Computed values

Ba4GdPt3O12 [C2/m] by r²SCAN => E_form -2.09 eV/atom
TlFeVS3 [P2_1/m] by r²SCAN => E_form -0.83 eV/atom
RbHg2PaBr6 [P21/c] by r2SCAN+rVV10 => E_form -1.29 eV/atom
Hf4AuZn3 [Pmm2] by r²SCAN => E_form -0.29 eV/atom
Fe2PtGa [P4/mmm] by r²SCAN => E_form -0.32 eV/atom
Mg2AgZn2 [C2/c] by r²SCAN => E_form -0.11 eV/atom
La2Sc2Ge2C [I4/mmm] by r²SCAN => E_form -0.98 eV/atom
K4HgNp3O12 [Im-3m] by r²SCAN => E_form -2.58 eV/atom